Simulation summary

GaNb (space group Cmcm, No. 63) | PBEsol | cell volume per atom: 16.2 Å3/atom
Co$_2$MnMg (space group P4/mmm, No. 123), -2.25% biaxial strain parallel to (001), zero out-of-plane strain | PBEsol | calculated bandgap energy: 0.00 eV
Pt$_2$MoTa (space group Cmmm, No. 65) | r²SCAN | enthalpy of formation: -0.51 eV/atom
InScAg$_2$Br$_6$ (space group R3, No. 146) | optPBE-vdW | calculated lowest direct bandgap: 2.138 eV
GaNiPdTi (space group F$\bar{4}$3m, No. 216) | OFR2 | cell volume per atom: 13.6 Å3/atom
RuGe$_2$ (space group Pnnm, No. 58), at the lattice parameters of PtGe$_2$ | HSE06 | calculated bandgap energy: 0.28 eV
AgPdZrMg (space group F$\bar{4}$3m, No. 216) | LDA | near-Fermi-level density of states (DOS, window half-width ≈ 0.2 eV): 0.763 states/eV per atom | mean Fermi velocity ⟨v$_F$⟩: 4.042 10⁵ m/s
Li2GaBO4 (space group I-4) | PBEsol0 | calculated lowest direct bandgap: 7.397 eV